Calculated properties

DFT-PBE run on Si4Ti3Zr (Pmm2) finished: length of lattice vector a = 3.682 Å, unit-cell edge length b = 7.498 Å, unit-cell parameter c = 4.569 Å, calculated density = 4.570 g/cc, mean nearest-neighbour distance = 2.621 Å, d_min(Si–first shell) = 2.552 Å
MEAM (force field) run on B2 AlPd (Pm-3m), -1% biaxial strain in the (110) plane finished: lowest ω_opt(Γ) (< 0 if imaginary) = 251.8 cm^-1